Q: What does r2SCAN + T-matrix and Boltzmann transport give for an oxygen-on-carbon substitution in zinc-blende SiC (1 × 10²⁰ cm⁻³ defects in the +1 charge state, 1 unpaired electron each, excluding scattering by free carriers) (remark: this method missed its lab check on dopants that give free carriers; the defect's scattering is probably a little low; leaves out scattering by the defect's spin or reorientation)?
A: The mean defect scattering rate of 2 THz phonons is 0.81 ns⁻¹, the mean defect scattering rate of 3 THz phonons is 7.8 ns⁻¹, the mean defect scattering rate of 4 THz phonons is 140 ns⁻¹, the mean defect scattering rate of 6 THz phonons is 62 ns⁻¹, the mean defect scattering rate of 8 THz phonons is 28 ns⁻¹ and the mean defect scattering rate of 12 THz phonons is 42 ns⁻¹.

Task: estimate the LAK ΔSCF on r2SCAN geometries result for an O atom (bonded to 1 Ta at 1.88 Å and 1 Hf at 2.04 Å with an angle of 109°; 1.8 Å into the amorphous HfO2 from the electrode's outer plane) in a stack of amorphous HfO2 between TaN(001) electrodes with 4.8 more O per nm² (remark: atoms' shifts narrowly missed their lab check; one small model of the interface; the stack has a lower, rebuilt form; the oxide's binding energies are probably too high).
Answer: oxygen 1s photoelectron binding energy E<sub>b</sub> below the Fermi level, calibrated to one experimental reference line 529.98 eV

Task: estimate the DLPNO-CCSD(T)/CBS//B3LYP-D4 plus ωB97M-V/SMD solvation with no outer waters result for the reaction [SiO<sub>2</sub>(OH)<sub>2</sub>]²⁻ + C<sub>2</sub>H<sub>5</sub>NO<sub>2</sub> ⇌ [SiO(C<sub>2</sub>H<sub>3</sub>NO<sub>2</sub>)(OH)<sub>2</sub>]²⁻ + H<sub>2</sub>O in aqueous solution (ligand, in any protonation state: acetohydroxamate) (remark: not checked against measurements, and ωB97M-V/SMD's mean absolute error on binding constants is 8.1 log units).
Answer: log10 equilibrium constant (25 °C) 6.7

Q: What does RPBE give for zirconium at the coincidence-lattice interface between the (001) faces of Mo and TiN (0.79 nm² of interface per solute atom, surface cell ratio 8:9, relative rotation 45°, residual TiN strain -0.7% / -0.7%) (remark: the same calculation in r2SCAN missed its lab check; an idealized interface, with no sites tried inside the TiN)?
A: The Rice-Wang change in work of separation per solute atom, solute on the Mo fracture surface (negative if embrittling) is 0.23 eV.

Q: What does r²SCAN give for an O atom (bonded to 1 In and 2 Ga; 3.85 Å from the defect) at interstitial H (charge -1; as a hydroxyl; nearest metals Ga at 2.3 Å, In at 2.4 Å, Ga at 2.6 Å, Zn at 2.6 Å and In at 2.6 Å) in a-InGaZnO (In:Ga:Zn = 1:2:1) (remark: not checked against measurements; a learned potential made the glass; metals trap two of the electrons, and in HSE06 such forms are almost never as stable as charge +1; includes a lasting rearrangement of the glass; without the cell's charged background, about 0.2 eV higher per unit of positive charge; with the core hole its sign may differ)?
A: The initial-state contribution to the O 1s binding energy shift from the average over O atoms in the defect-free film is -0.04 eV and the O 1s binding energy shift in the initial-state approximation, relative to the same atom without the defect is 0.05 eV.

Task: estimate the HSE06-D3(BJ)//r2SCAN+rVV10 result for the reaction O-InMe2* + H → O-InMe(CH2)* + H2 (hydrogen abstraction by a radical; following O-H* + InMe3 → O-InMe2* + CH4; the grafted In is bonded to one O and one OH of the surface) on α-cristobalite SiO2(101) with 4.9 single silanols per nm² (1.63 nm² cell).
Answer: computed thin-slab band gap including surface states before the reaction 5.89 eV, E<sub>HOMO</sub> − E<sub>vac</sub> of the slab before the reaction step -7.14 eV, E<sub>LUMO</sub> of the slab vs. vacuum (before the step) -1.25 eV, computed thin-slab E<sub>g</sub> at the TS including surface states 3.18 eV, computed thin-slab band gap including surface states after the reaction and removal of any gaseous product 3.85 eV and E<sub>HOMO</sub> (slab, vs. vacuum, after reaction, any gas product removed) -6.38 eV

Q: What does optB88-vdW//rev-vdW-DF2 give for MoF<sub>6</sub>* on Si-terminated tetragonal MoSi<sub>2</sub>(112) with H* preadsorbed at 7.3 nm⁻² (simulation cell of 1.24 nm² in the surface plane) (remark: the same calculation in rev-vdW-DF2 missed its lab check on clean surfaces; the surface itself rearranges; the layer rearranges into a higher form than its reference, and a lower one may exist; a ligand has nearly left the adsorbed molecule)?
A: The adsorption energy ΔE<sub>ads</sub> (exothermic negative) is -1.86 eV and the shift in adsorption energy vs. the clean surface (positive if weaker) is 0.83 eV.

Q: What does LAK on r2SCAN geometries give for a Zn atom (bonded to 5 O; 2.75 Å from the defect) at an O vacancy holding one H (charge -1; as H on metal; the missing O was bonded to 3 Ga; nearest metals Ga at 1.8 Å, Ga at 1.9 Å, Ga at 2.3 Å, Zn at 3.1 Å and Zn at 3.2 Å) in amorphous gallium zinc oxide with an atomic Ga:Zn ratio of 1:1 (remark: such values missed their lab check; a learned potential made the glass; metals trap two of the electrons, and in HSE06 such forms are almost never as stable as charge +1)?
A: The ⁶⁷Zn quadrupole coupling constant (C_Q) is 13.6 MHz.

Q: What does HSE06//r2SCAN+rVV10 give for AlN(10-10), with one NH2 on each top Al and one H on each top N, after adsorbing 2.2 HCl per nm² (lateral cell area of 0.93 nm²)?
A: The valence-band maximum (VBM) of the upper half-slab on the absolute vacuum scale is -7.14 eV and the vacuum-referenced CBM projected on the upper half of the slab is -1.88 eV.

Task: estimate the r2SCAN ΔSCF on r2SCAN+rVV10 geometries result for a P atom (bonded to 3 O) of gaseous trimethoxyphosphine (P(OMe)3) (single molecule in vacuum).
Answer: P 2p3/2 photoelectron peak position on a vacuum-referenced binding-energy scale calibrated with one experimental line 138.21 eV, P 2p3/2 chemical shift referenced to the phosphorus atom bonded to 3 H in the free PH<sub>3</sub> molecule 1.17 eV, P 2p3/2 XPS shift due to initial-state effects, relative to P with 3 bonded H neighbors in PH<sub>3</sub> vapor 1.56 eV and P 2p3/2 final-state shift (screening part only) vs. P bonded to 3 H in PH<sub>3</sub>(g) -0.39 eV

Task: estimate the HSE06 result for interstitial H near the interface of HfO2/SiO2 on Si(110) (1.7 Å into the amorphous HfO2 from interface 3, the second interface of SiO2 with HfO2, bonded to 1 O at charge +1, bonded to 2 Hf at charge -1) (remark: one site in one model; one charge is only metastable; this method missed its lab check).
Answer: E<sub>t</sub> − E<sub>v</sub> (+1/-1), Si 1.46 eV, (+1/-1) charge transition level below the CBM of Si -0.34 eV, ε(+1/-1) − E<sub>VBM</sub>, a-HfO<sub>2</sub> 4.10 eV, thermodynamic transition level (+1/-1), energy below the conduction band minimum of amorphous HfO<sub>2</sub> 1.46 eV, ε(+1/-1) − E<sub>VBM</sub>, a-SiO<sub>2</sub> 4.70 eV and thermodynamic transition level (+1/-1), energy below the conduction band minimum of amorphous SiO<sub>2</sub> 2.77 eV

Q: What does ωB97X-D3(BJ) give for gaseous RhCp(CO)(OH2)⁻ (doublet, in loosely held pieces, anion of: aqua(carbonyl)(cyclopentadienyl)rhodium)?
A: The shortest d(Rh–C) is 1.804 Å.

Task: estimate the optB88-vdW//rev-vdW-DF2 result for Cu(hfac)(vtms) adsorbed on Al-terminated θ-CuAl2(001) (hfac: hexafluoroacetylacetonate, vtms: vinyltrimethylsilane, SiC5H12) (remark: the same calculation in rev-vdW-DF2 missed its lab check).
Answer: adsorption energy ΔE<sub>ads</sub> (exothermic negative) -3.68 eV and formation energy (against Cu(s), CH4(g), SiH4(g), H2O(g), HF(g) and H2(g)) 8.87 eV

Q: What does B3LYP-D4/C-PCM with no outer waters give for the aqueous [Mn(NH<sub>3</sub>)<sub>4</sub>(H<sub>2</sub>O)<sub>2</sub>]²⁺ ion (total spin 5/2 in an octahedral environment)?
A: The length of the O–H bond to the most positive H atom is 0.970 Å, the zero-point energy correction is 516.5 kJ/mol and the manganese coordination number (CN) is 6.

Q: What does DLPNO-CCSD(T)/CBS//B3LYP-D4 plus ωB97M-V/SMD solvation give for the transformation of H<sub>2</sub>O plus GeH(GeH<sub>3</sub>)<sub>3</sub> into GeH<sub>4</sub> plus GeH(OH)(GeH<sub>3</sub>)<sub>2</sub> under aqueous conditions (1 M in pure H2O, no dissociation, no explicit solvent waters) (remark: checked against only a few measurements)?
A: The Gibbs free energy of reaction at 25 °C is 21.9 kJ/mol.

Q: What does ωB97M-V//ωB97X-D3(BJ) give for the gas-phase dissociation HSCH2CH2SH⁻ (in loosely held pieces) → CH2CH2SH⁻ (as loosely held pieces) + SH (parent molecule: 1,2-ethanedithiol) (remark: not checked against measurements; the ion is at best metastable)?
A: The D(0 K) is 0.81 eV.

Task: estimate the r2SCAN on r2SCAN+rVV10 geometries result for a Cl atom (bonded to Ge; Cl-Ge 2.19 Å; one of 2 alike) of intact adsorbed GeCl4 on Si<sub>3</sub>N<sub>4</sub>(0001) (β phase, NH<sub>2</sub>: 6.0 nm⁻², NH: 6.0 nm⁻²) (adsorbate coverage of 0.67 per nm²) (remark: a bond of the surface opens).
Answer: atoms-in-molecules (AIM) charge on Cl in the ground state -0.54 e, Bader charge on Cl in the core-hole state, including the charge of the hole 0.10 e and change in adsorbate Bader electron population from the ground state to the core-hole state (overestimates electron transfer) 0.18

Q: What does ωB97M-V//ωB97X-D3(BJ) give for the gas-phase dissociation InH2Cl⁺ → InHCl + H⁺ (remark: not checked against measurements)?
A: The D(0 K) is 6.18 eV.

Q: What does LAK on r2SCAN geometries give for β-Ga2O3 (C2/m) with Sn on 1.67% of the Ga sites (6.3×10²⁰ cm⁻³) (periodic array of neutral dopants, site beside 6 O, at the undoped r2SCAN lattice, site symmetry m, no spin-orbit coupling) (remark: not checked against measurements)?
A: The Fermi level relative to the conduction band minimum in the rigid-band model of the undoped host with the same number of electrons is 0.820 eV and the Fermi-level density of states N(E<sub>F</sub>) for the same number of electrons in rigid host bands is 1.4e+21 per eV per cm³.

Q: What does r2SCAN ΔSCF give for a tin-on-yttrium substitution in cubic Y<sub>2</sub>O<sub>3</sub> (charge -1, on the Y site with 6 O at 2.28 Å, atom: Sn with 6 O at 2.37 to 2.55 Å, part of the defect) (remark: such values missed their lab check, which had only other elements)?
A: The ΔE<sub>B</sub>(Sn 3d) relative to Sn_Y (q = +1) is -1.41 eV, the initial-state term of ΔE<sub>B</sub>(Sn 3d) (reference: Sn on the Y site, defect charge +1) is -1.19 eV and the final-state relaxation contribution to the Sn 3d BE shift (reference: Sn on the Y sublattice at charge +1) is -0.22 eV.

Q: What does HSE06 give for a molybdenum-on-aluminum substitution in monoclinic Al<sub>7</sub>BN<sub>8</sub> (Cm, monoclinic) (alloy with ordered site occupancy, 4b crystallographic site with 4 adjacent nitrogen atoms, 1.90 Å away on average) (remark: a charge may not be stable; a further charge may be stable; the carriers may be the host's own)?
A: The lower limit of the stable charge states is -3 e.

Q: What does a mean-field microkinetic model on RPBE//rev-vdW-DF2 (worse than guessing on published processes) give for thermal ALD of Ru on the Ru(10-15) surface from bis(ethylcyclopentadienyl)ruthenium(II) and O<sub>3</sub> (doses: 10 Pa for 2 s then 100 Pa for 10 s, with 5 s purges) (remark: this model missed its lab check; every site acts as a step edge in the model; the precursor already loosens a ligand as it lands; the model has no sink for the precursor's carbon, so any that stays limits growth; saturation is unsure, as dense layers rebuild the surface; etching; that may be false, as this functional puts deposition too far uphill; etching may be this functional's error)?
A: The net Ru loading per cycle at T = 200 °C is -0.30 atoms/nm² and the net Ru loading per cycle at T = 300 °C is -170 atoms/nm².

Task: estimate the r2SCAN ΔSCF on r2SCAN+rVV10 geometries result for a C atom (in a molecule with no bond to the surface; bonded to H and 2 C) of intact adsorbed acetylacetone (enol) on hydroxylated α-Al2O3(0001), with 15.3 bridging OH per nm² (coverage 0.73 per nm²) (remark: not checked against measurements).
Answer: ΔBE(C 1s) vs. C bonded to H and 2 C in Hacac(g) -0.80 eV, initial-state part of the C 1s shift (relative to C bonded to H and 2 C in gaseous Hacac) 0.06 eV and final-state (screening) part of the C 1s shift (relative to C bonded to H and 2 C in gaseous Hacac) -0.86 eV

Task: estimate the r2SCAN+rVV10 result for wurtzite AlN with Mg on 8.33% of the cation sites and Sn on 8.33% of the cation sites (stress-free, one quasi-random Al40Mg4Sn4N48 cell) (remark: this method missed its lab check).
Answer: ε<sub>xx</sub>^∞ (x ⊥ c) 4.44 and ε<sub>zz</sub>^∞ (z ∥ c) 4.68

Task: estimate the r²SCAN result for Pca2₁ ZrO<sub>2</sub> (biaxially strained (0%) (011) film, monodomain state, direction 1 the long axis and direction 3 the polar axis, with P measured from fluorite) (remark: not checked against measurements).
Answer: C<sub>44</sub> 86 GPa, C<sub>55</sub> 84 GPa and C<sub>66</sub> 122 GPa

Q: What does r2SCAN+rVV10 give for the band of the antisymmetric deformation of CH3 bonded to N (11 modes per cell) at the reacting site after the step Si-H* + Hf(NMe2)4 → Si-Hf(NMe2)3* + HNMe2 on Si0.5Ge0.5(100)-(2×1), with one H on each dimer atom (1.2 nm² cell) (remark: not checked against measurements; this method's intensities are noisy on Si and Ge, and weak ones by twofold or more; one random arrangement of the alloy; the product may have lower forms)?
A: The IR intensity per cell from the dynamic dipole normal to the surface is 20 km/mol.

Task: estimate the r2SCAN+rVV10 result for the polar Pca2₁ phase of ZrO<sub>2</sub> with 6.25 cat.% Y and 6.25 cat.% Nb (σ = 0, Zr<sub>28</sub>Y<sub>2</sub>Nb<sub>2</sub>O<sub>64</sub> SQS (one configuration), monodomain, direction 1 = longest axis, direction 3 = +P defined from the fluorite structure) (remark: not checked against measurements).
Answer: C<sub>44</sub> 85 GPa, C<sub>55</sub> 85 GPa and C<sub>66</sub> 122 GPa

Task: estimate the PBE0-D3(BJ)//ωB97X-D3(BJ) result for Br atom elimination from RuBr(CO)<sub>2</sub> upon gas-phase electron capture to leave the Ru(CO)<sub>2</sub>⁻ anion (remark: not checked against measurements).
Answer: thermochemical threshold at 0 K 2.14 eV

Q: What does HSE06 (partly with r2SCAN force constants) + T-matrix and Boltzmann transport give for a beryllium-on-hafnium substitution in monoclinic HfO<sub>2</sub> (P2<sub>1</sub>/c, monoclinic) (q = -2, Be relaxed into a vacancy–Be_i-like complex, phonon–electron scattering omitted, n<sub>def</sub> = 1 × 10^20 cm^-3, directional avg.) (remark: the same calculation in r2SCAN missed its lab check on dopants that give free carriers; the defect's scattering is probably a little low; the host's anharmonic force constants fit less well than usual)?
A: The lattice thermal conductivity at 300 K with defect scattering from force-constant changes only is 9.06 W/(m K).

Task: estimate the rev-vdW-DF2 result for an adlayer of TiCp on Al-terminated γ-TiAl(110) (simulation cell of 1.83 nm² in the surface plane) (remark: the program warned about an electronic state).
Answer: Φ at 4.4 adsorbates per nm² 3.64 eV and layer-averaged Bader charge of the adsorbates at a surface density of 4.4 nm⁻² 0.30 e

Q: What does rev-vdW-DF2 give for the decomposition of adsorbed Ta(CH<sub>3</sub>)<sub>3</sub>Cl to adsorbed Ta(CH<sub>3</sub>)<sub>3</sub> and adsorbed Cl on the nitrogen-terminated (10-11) face of ε-TaN (remark: this method missed its lab check)?
A: The reaction barrier measured from the adsorbed reactant is 0.09 eV.

Q: What does r2SCAN+rVV10 give for monoclinic ZrO<sub>2</sub>, space group P21/c, doped with magnesium (3.12% of cation sites) and containing 1.56% compensating oxygen vacancies (epitaxially strained to the (001) plane of the polar phase at -1% biaxial strain, in its own lowest-energy orientation, single Zr<sub>31</sub>MgO<sub>63</sub> SQS)?
A: The average Bader charge of Mg is 1.77 e, the average Bader charge of Zr is 2.68 e and the average Bader charge of O is -1.34 e.